Computed values

TiFe [Pm-3m], r2SCAN structure | DFT (r2SCAN) | mean Fermi velocity: 6.07 ×10⁵ m/s